Within r²SCAN+rVV10 on rescaled r²SCAN geometries, interstitial N in Ni3Al in Pm-3m (under 1 bar of N2, if no compound forms) (remark: not checked against measurements; run without spin, though r2SCAN would give the crystal moments) is found to have a base-10 logarithm of the solid solubility of nitrogen at 400 °C in atoms per matrix atom of -2.5 and a base-10 logarithm of the solid solubility of nitrogen at 800 °C in atoms per matrix atom of -3.5.

A N interstitial (Nᵢ) in NiSi₂ (nickel disilicide) in #225 (p(NH₃) = p(H₂) = 1 bar, assuming no compound formation) was studied in r²SCAN+rVV10 on rescaled r²SCAN geometries (remark: not checked against measurements), where its base-10 logarithm of the solid solubility of nitrogen at 100 °C in atoms per matrix atom equals -26.8, its base-10 logarithm of the solid solubility of nitrogen at 400 °C in atoms per matrix atom equals -13.9 and its base-10 logarithm of the solid solubility of nitrogen at 800 °C in atoms per matrix atom equals -7.7.

A N interstitial (Nᵢ) in MoP (molybdenum phosphide) in #187 (at 1 bar N₂, assuming no compound formation) was studied in r²SCAN+rVV10 on rescaled r²SCAN geometries (remark: not checked against measurements), where its base-10 logarithm of the solid solubility of nitrogen at 100 °C in atoms per matrix atom equals -38.1, its base-10 logarithm of the solid solubility of nitrogen at 400 °C in atoms per matrix atom equals -23.2 and its base-10 logarithm of the solid solubility of nitrogen at 800 °C in atoms per matrix atom equals -16.3.

Within RPBE on rescaled r²SCAN geometries, interstitial N in CoSi in P213 (under 1 bar each of NH3 and H2, if no compound forms) (remark: not checked against measurements) is found to have a base-10 logarithm of the solid solubility of nitrogen at 100 °C in atoms per matrix atom of -47.7, a base-10 logarithm of the solid solubility of nitrogen at 400 °C in atoms per matrix atom of -25.9 and a base-10 logarithm of the solid solubility of nitrogen at 800 °C in atoms per matrix atom of -15.6.